| Formula | Case | Functional | Remark | Result |
|---|---|---|---|---|
| amorphous SiO2 with 4.1 OH per nm² | reaction O-H* + SiH3Cl → O-SiH3* + HCl, 1.45 nm² cell | optB88-vdW//r²SCAN+rVV10 | r2SCAN+rVV10 missed its lab check on barriers; one patch of a glass that a learned potential made; the reference surface relaxed to a lower form; the slab has a lower form | apparent activation energy relative to the separated reactants 0.41 eV |
| amorphous HfO2 with 6.7 OH/nm² | reaction O-H* + MoO2Cl2 → O-MoO2Cl* + HCl at a full inhibitor layer of (dimethylamino)trimethylsilane (bound by SiMe3(NMe2) + H* → SiC3H9* + C2H7N; 2.5 per nm²), less one molecule per cell,, 1.19 nm² supercell | r²SCAN+rVV10 | not checked against measurements; one patch of a glass that a learned potential made | apparent activation energy relative to the separated reactants -0.85 eV; activation barrier relative to the adsorbed state 0.75 eV; ΔETS = ETS(with inhibitor) − ETS(without inhibitor), best site on each surface 0.26 eV; ΔE_rxn (separated reactants → adsorbed products) -1.16 eV; E(separated products) − E(separated reactants) -0.74 eV |
| Ru (0001), bare | reaction [C2H5S]* + Ru(EtCp)2 → EtCp* + [C2H5S]Ru(EtCp) (Ru(EtCp)2 = bis(ethylcyclopentadienyl)ruthenium) at a full inhibitor layer of ethanethiol (bound by EtSH → C2H5S* + ½ H2; 6.3 per nm²), less one molecule per cell,, 1.57 nm² supercell | r²SCAN+rVV10 | not checked against measurements; from a constrained structure, not a true saddle | apparent activation energy relative to the separated reactants 4.68 eV; activation barrier relative to the adsorbed state 5.34 eV |
| W (110), bare | reaction Hf(NEtMe)4 → Hf(NEtMe)3* + NEtMe* (Hf(NEtMe)4 = tetrakis(ethylmethylamido)hafnium) at a full inhibitor layer of acetic acid (bound by AcOH → C2H3O2* + ½ H2; 7.4 per nm²), less one molecule per cell,, 1.48 nm² supercell | rev-vdW-DF2//r²SCAN+rVV10 | not checked against measurements; from a constrained structure, not a true saddle; the inhibitors move aside, over an unknown barrier | apparent activation energy relative to the separated reactants 4.76 eV; activation barrier relative to the adsorbed state 5.25 eV; ΔETS = ETS(with inhibitor) − ETS(without inhibitor), best site on each surface 7.47 eV |
| amorphous Si3N4, surface groups: 4.3 NH2/nm² + 4.3 NH/nm² | reaction N-H* + Ru(EtCp)2 → N-Ru(EtCp)* + EtCpH (Ru(EtCp)2 = bis(ethylcyclopentadienyl)ruthenium) at a full inhibitor layer of butanoic acid (bound by nPrCOOH + NH2* → C4H7O2* + NH3; 4.3 per nm²), 1.16 nm² supercell | r²SCAN+rVV10 | not checked against measurements; from a constrained structure, not a true saddle; its edge-sharing tetrahedra may be unusually reactive; one patch of a glass that a learned potential made; the slab has a lower form | apparent activation energy relative to the separated reactants 5.43 eV; activation barrier relative to the adsorbed state 6.27 eV; ΔETS = ETS(with inhibitor) − ETS(without inhibitor), best site on each surface 3.82 eV |